First-principles data

With r²SCAN, we obtain for S$_{10}$Sn$_{4}$Y$_{9}$ [Cmmm] a volume per atom of 23.6 Å3/atom.
With r²SCAN, we obtain for AsNdSe [Pnma] an enthalpy of formation of -1.67 eV/atom.
With HSE06, we obtain for CuGaP$_{4}$Si$_{2}$ [I-4] a magnetization M of 0.00 μB per atom.
Calculations on InRe$_{3}$Y$_{2}$ [R-3m] (gap: HSE06, wavelength: 365, period: 100, width: 30, height: 150) with Meep, on r2SCAN yield a wire-grid extinction ratio (ER) at λ = 365 nm of 32.5 dB and a 365 nm transmittance as a wire-grid polarizer of 65 %.
Calculations on Li$_{2}$O$_{4}$TiZn [I-4] (temperature: 300) with Boltzmann equation in PET-MAD, on a structure that the potential relaxed and DFT didn't yield a relative coherence contribution to the lattice thermal conductivity at 300 K (BTE, machine-learned potential) of 1.46 %, a four-phonon scattering fraction for heat-carrying phonons at 300 K (BTE, MLIP) of 5.8 %, a MFP below which phonons contribute 50% of κ$_{lat}$ at 300 K (ML potential, BTE) of 44.8 nm, a κ$_{lat}$ (a axis, 300 K, MLIP-BTE) of 11.33 W m⁻¹ K⁻¹, a phononic thermal conductivity κ$_{ph}$ parallel to the crystallographic b axis at 300 K from the BTE with a machine learning potential (MLP) of 11.33 W m⁻¹ K⁻¹ and a lattice thermal conductivity along the c axis at 300 K (BTE, MLIP) of 12.92 W m⁻¹ K⁻¹.
With r²SCAN, we obtain for Co$_{4}$Ge$_{3}$Sb$_{6}$Te$_{3}$ [R-3] (temperature: 300, carriers: electrons, doping: 19) an AMSET peak σS² along the most favourable axis divided by σS² along the least favourable axis at equal n-type doping and 300 K of 1.2, a maximum n-type thermoelectric figure of merit at 300 K for an assumed κ$_{L}$ of 0.83, a conduction-band deformation potential of 2.2 eV, a high-frequency dielectric constant ε$_{∞}$ used in the AMSET calculation of 24.8, a static permittivity entered in the AMSET transport calculation of 33.5 and a ħω_po of 26 meV.
Calculations on K$_{2}$S$_{4}$Se [P4$_{1}$2$_{1}$2] with HSE06 yield a calculated energy band gap of 2.32 eV.
With Boltzmann equation in PET-MAD, on a structure that the potential relaxed and DFT didn't, we obtain for CaCo$_{6}$NaNbSb$_{8}$Ti$_{3}$V$_{2}$ [Pm] (temperature: 300) an average κ$_{L}$ at 300 K (MLIP, BTE) of 3.96 W m⁻¹ K⁻¹, a κ$_{ph}$ at 300 K along the most thermally conductive direction, from the BTE using a machine learning potential (MLP) of 5.39 W m⁻¹ K⁻¹, a lowest principal lattice thermal conductivity (LTC) at 300 K from a phonon BTE calculation with a machine learning potential (MLP) of 1.41 W m⁻¹ K⁻¹, a lattice thermal conductivity anisotropy ratio κ$_{max}$/κ$_{min}$ at 300 K (BTE, machine-learned potential) of 3.82, a direction-averaged LTC in the isotopically pure limit at 300 K (MLP-based phonon BTE) of 3.98 W m⁻¹ K⁻¹ and a mean relative phonon linewidth at 300 K (BTE, machine-learning potential) of 0.93 %.
With r²SCAN, we obtain for CoGe [P-62m] an energy relative to competing phases of 31 meV atom⁻¹ and a Fermi-level density of states of 0.27 per eV per atom.
Calculations on orthorhombic LaO$_{3}$Y [Pnma] with HSE06 yield a volume per atom of 15.2 Å3/atom.
With r2SCAN+rVV10, we obtain for As$_{2}$Rb$_{2}$Ti [Ibam] an enthalpy of formation of -0.80 eV/atom.
With HSE06, we obtain for ordered Hf$_{0.25}$Ti$_{0.75}$O$_{2}$ [P2] (remark: without LO-TO splitting) a highest phonon wavenumber at q = 0 (without LO–TO splitting) of 829 cm^-1.
With r2SCAN, on the structure from HSE06+D3, of the electrons alone, at long wavelengths, we obtain for OSb$_{2}$Se$_{2}$ [C2/m] a r2SCAN refractive index of 3.384 and an optical birefringence from the r2SCAN functional of 0.590.
Calculations on BeHgSe$_{4}$Zn$_{2}$ [I-42m] (carriers: electrons) with PBEsol, with HSE06's band energies yield a relative contribution of acoustic phonons to the resistivity for conduction electrons, to the nearest 5 per cent of 0.00 % and a m*$_{DOS}$ (electrons, HSE06 bands) of 0.15 mₑ.
Calculations on BaCu$_{6}$O$_{4}$ [Pnna] with r2SCAN+U yield a calculated density of 5.80 g/cm³ and an energy relative to competing phases of 8 meV atom⁻¹.
Calculations on ZnAs2Br2 [R-3m] with Meep, on r2SCAN with the gap of HSE06 yield a wire-grid extinction ratio (ER) at λ = 193 nm of 29.2 dB and a 193 nm transmittance as a wire-grid polarizer of 27 %.
With HSE06, we obtain for S$_{2}$Se$_{12}$Si$_{7}$ [I-4] a volume per atom of 44.4 Å3/atom.
With r²SCAN, we obtain for AlF$_{6}$Sc [P312] a magnetization M of 0.00 μB per atom.
Calculations on CoCu$_{2}$Ni [P-6m2] with r²SCAN yield a modulus of elasticity in shear of 71 GPa and a modulus of elasticity of 190 GPa.
Calculations on Cu$_{11}$Pd$_{2}$Zn$_{7}$ [Pmmm] with r²SCAN yield a volume per atom of 12.5 Å3/atom.
Calculations on Cu$_{5}$NaS$_{8}$V$_{2}$ [P-42m] with r²SCAN yield a calculated density of 3.43 g/cm³, an energy relative to competing phases of 15 meV atom⁻¹ and an E$_{coh}$ per atom of 4.14 eV/atom.
Calculations on CuLaO$_{2}$ [P6$_{3}$/mmc] with r²SCAN yield an orientationally averaged coefficient of linear thermal expansion α$_{L}$ at 300 K from fully quasiharmonic r²SCAN calculations of 3.6 ppm/°C and a r²SCAN fraction of the positive part of CTE(300 K) compensated by modes with γ$_{i}$ < 0 of 44 %.
With r2SCAN+U, we obtain for CuPdO2 [Pmmm] a magnetization M of 0.00 μB per atom.
Calculations on Ac$_{4}$S$_{3}$Sb [R-3m] with r²SCAN yield an enthalpy of formation of -2.07 eV/atom.